Simulation summary

Q: What does HSE06 hybrid DFT give for a Tl_{In} center (next to 8 In, 2 La and 2 Y) in La-Y-In compound LaYIn6 (space group #123) (1/24 substitution)?
A: The substitution energy is 0.26 eV.

Task: estimate the HSE06 hybrid DFT result for V substituting for Hf in Hf4GeSi (space group P4/mcc) (1 in 16).
Answer: substitution energy 1.18 eV

Task: estimate the DFT (PBEsol) result for a Ti_{V} center in K2H2VOF5 (space group #15) (1/4 substitution).
Answer: substitution energy -1.95 eV

Q: What does optB88-vdW give for Si substituting for C (next to 3 Ta and 3 Zr) in Zr2TaC2N (space group P3m1) (1 in 8) (remark: doubtful: it includes the strain energy of another functional's geometry)?
A: The substitution energy is 3.38 eV.

Q: What does DFT (PBEsol) give for a Zn_{Sc} center in rock-salt scandium monosulfide (1/16 substitution)?
A: The substitution energy is 3.06 eV.

Task: estimate the HSE06 hybrid DFT result for a Pb_{Mo} center in β-molybdenum digermanide (space group #139) (1/9 substitution).
Answer: substitution energy 5.83 eV

Task: estimate the r2SCAN+SOC result for Ge substituting for Sb in Ba6PtSb2 (space group P31m) (1 in 6) (remark: doubtful: it includes the strain energy of another functional's geometry).
Answer: substitution energy 1.30 eV

Task: estimate the DFT (PBEsol) result for a C_{N} center (site 1 of 2) in Zr4N3 (zirconium nitride) (space group #2) (1/12 substitution).
Answer: substitution energy 1.85 eV

Task: estimate the HSE06 hybrid DFT result for a Mo_{V} center in Ta-V-Sn compound Ta5VSn2 (space group #115) (1/4 substitution) (remark: doubtful: it includes the strain energy of another functional's geometry).
Answer: substitution energy -0.28 eV

Task: estimate the HSE06 hybrid DFT result for Se substituting for S (5-fold site) in BaLaAgS3 (space group Cmcm) (1 in 18) (remark: doubtful: it includes the strain energy of another functional's geometry).
Answer: substitution energy 0.08 eV

Q: What does PBEsol+D3 give for Cl substituting for O (next to 1 Be) in K2BeO2 (space group P21/c) (1 in 16) (remark: doubtful: it includes the strain energy of another functional's geometry)?
A: The substitution energy is 3.05 eV.

Q: What does r2SCAN+rVV10+SOC give for As substituting for P in YPt3P (space group Pm) (1 in 6) (remark: doubtful: it includes the strain energy of another functional's geometry)?
A: The substitution energy is 1.00 eV.

Task: estimate the DFT (PBEsol) result for a Ge_{In} center in Pt-In compound Pt3In (space group #12) (1/8 substitution).
Answer: substitution energy 0.71 eV

Task: estimate the r2SCAN+rVV10 result for Hf substituting for In in In2Si2O7 (space group C2/m) (1 in 6).
Answer: substitution energy -3.44 eV

Task: estimate the DFT (PBEsol) result for Ni substituting for Mn in BaSrMn2O5 (space group P4/mmm) (1 in 8) (remark: not the ground state).
Answer: substitution energy 1.53 eV

Task: estimate the PET-OMAD-S (machine-learned potential) result for Cd substituting for Al (site 2 of 3) in In2Al3P5 (space group Cm) (1 in 9).
Answer: substitution energy 1.52 eV

Q: What does SevenNet-l3i5 (machine-learned potential) give for Ru substituting for Rh (next to 8 Rh and 4 V) in VRh6Ga (space group P4/mmm) (1 in 24)?
A: The substitution energy is 0.20 eV.

Q: What does DFT (PBEsol) give for Mn substituting for Ga (site 3 of 4) in InGa4N5 (space group Cm) (1 in 12)?
A: The substitution energy is 1.83 eV.

Task: estimate the vdW-DF-cx result for a Cl_{F} center (next to 1 Al) in Na2MgAlF7 weberite (1/28 substitution) (remark: doubtful: it includes the strain energy of another functional's geometry).
Answer: substitution energy 2.50 eV

Task: estimate the r2SCAN+rVV10 result for a K_{Ca} center (11-fold site) in Ca3SiO (space group #74) (1/18 substitution).
Answer: substitution energy 2.06 eV

Q: What does HSE06 hybrid DFT give for a Ga_{Ge} center in SrPdAgGe2 (strontium palladium silver germanide) (space group #119) (1/10 substitution)?
A: The substitution energy is -0.01 eV.

Q: What does DFT (PBEsol) give for a N_{O} center in H2Cu3O2F4 (space group #14) (1/8 substitution) (remark: not the ground state)?
A: The substitution energy is 2.77 eV.

Task: estimate the r2SCAN meta-GGA result for a Sr_{Hf} center in orthorhombic-II hafnium oxide (1/16 substitution) (remark: doubtful).
Answer: substitution energy 7.52 eV

Q: What does HSE06 hybrid DFT give for Ca substituting for Co in delafossite PdCoO2 (space group R-3m) (1 in 7)?
A: The substitution energy is -0.66 eV.

Task: estimate the DFT (PBEsol) result for a Se_{P} center in UPTe (space group #139) (1/10 substitution).
Answer: substitution energy -0.05 eV

Task: estimate the DFT-LDA result for a Hg_{Al} center (site 2 of 2) in In3Al2As2Sb3 (space group #8) (1/6 substitution) (remark: doubtful: it includes the strain energy of another functional's geometry).
Answer: substitution energy 0.67 eV

Q: What does r2SCAN+SOC give for a Mo_{Zr} center (site 3 of 3) in HfZr3C2N2 (space group #25) (1/12 substitution) (remark: doubtful: it includes the strain energy of another functional's geometry)?
A: The substitution energy is 2.61 eV.

Q: What does DFT-LDA give for a Pt_{Pd} center (site 2 of 3) in Ba2Pd4SnSb3 (barium palladium tin antimonide) (space group #21) (1/12 substitution) (remark: doubtful: it includes the strain energy of another functional's geometry)?
A: The substitution energy is 0.06 eV.

Task: estimate the DFT (PBEsol) result for Ag substituting for Au in LaAu2Ge2 (space group I4/mmm) (1 in 10).
Answer: substitution energy 0.26 eV

Task: estimate the r2SCAN meta-GGA result for a Mg_{Mo} center in Cr3Si-type Mo3Sn (1/24 substitution).
Answer: substitution energy 0.78 eV

Task: estimate the DFT (PBEsol) result for a Pd_{Al} center in WAlO4 (tungsten aluminum oxide) (space group #12) (1/8 substitution).
Answer: substitution energy 7.10 eV

Q: What does r2SCAN+SOC give for a Ti_{Hf} center (site 1 of 2) in Hf4C2SbAs (space group #187) (1/16 substitution)?
A: The substitution energy is 0.33 eV.